## Mn3Fe3Te2O16 [P1]
r2SCAN+U results
electron effective mass me* at 3° from a: 1.6 m₀
conduction-band effective mass 3° off the ac-plane normal: 1.9 m₀
conduction-band effective mass normal to the (001) plane: 41 m₀

## Sb2OTe2 [C2/m]
r2SCAN+rVV10 results
electron effective mass me* at 2° from a: 0.11 m₀
electron effective mass me* along the b direction: 0.89 m₀
effective electron mass at 2° to the ab-plane normal: 2.4 m₀

## Na2MgRhF8 [Cmmm]
r2SCAN meta-GGA results
electron effective mass along [100]: 36 m₀
electron effective mass me* along the b direction: 43 m₀

## CsPCl4 [C2/m]
r2SCAN+rVV10 results
electron effective mass me* along the b direction: 1.0 m₀
electron effective mass at 13° from [10−1]: 1.9 m₀
effective mass of electrons at an angle of 20° to the normal of the (100) plane: 7.8 m₀

## Al2GeBr8 [C2/m]
r2SCAN+rVV10 results
electron effective mass me* at 14° from a: 1.4 m₀
effective electron mass at 14° to the ab-plane normal: 2.0 m₀
electron effective mass me* along the b direction: 3.7 m₀

## Cs3Nd2DyO6 [C2/m]
r2SCAN meta-GGA results
electron effective mass me* along the b direction: 0.43 m₀
electron effective mass along [100]: 0.44 m₀
conduction-band effective mass normal to the (001) plane: 0.72 m₀

## Rb2LiCdBr5 [Cmc21]
r2SCAN+rVV10 results
electron effective mass along [100]: 0.37 m₀
electron effective mass me* along the b direction: 0.46 m₀
electron effective mass me* along the c direction: 0.54 m₀

## K2NaMnF6 [I4/mmm]
r2SCAN+U results
effective mass of electrons in the (001) plane: 3.4 m₀

## Na3Co2MnO6 [C2/m]
r2SCAN+U results
electron effective mass me* at 3° from a: 2.7 m₀
electron effective mass me* along the b direction: 3.5 m₀
effective electron mass at 3° to the ab-plane normal: 16 m₀

## RaCaOsO6 [P312]
r2SCAN meta-GGA results
effective mass of electrons in the (001) plane: 1.8 m₀
electron effective mass me* along the c direction: 1.3 m₀

## FrBiF6 [R-3]
r2SCAN meta-GGA results
effective mass of electrons in the (001) plane: 1.1 m₀
electron effective mass me* along the c direction: 1.6 m₀

## Ba2Ta6O15(TeO3)2 [C2/m]
r2SCAN meta-GGA results
electron effective mass me* along the b direction: 0.55 m₀
electron effective mass me* at 5° from a: 1.4 m₀
effective electron mass at 5° to the ab-plane normal: 3.0 m₀

## Tm2H4S [R-3m]
r2SCAN meta-GGA results
effective mass of electrons in the (001) plane: 0.62 m₀
electron effective mass me* along the c direction: 0.39 m₀

## Pm(SO4)F [Pnma]
r2SCAN meta-GGA results
electron effective mass me* along the c direction: 1.1 m₀
electron effective mass along [100]: 1.4 m₀
electron effective mass me* along the b direction: 2.1 m₀

## Fr3Ni2F7 [I4/mmm]
r2SCAN+U results
effective mass of electrons in the (001) plane: 3.8 m₀

## K4LaCe3S8 [R-3m]
r2SCAN+rVV10 results
effective mass of electrons in the (001) plane: 5.3 m₀
electron effective mass me* along the c direction: 2.7 m₀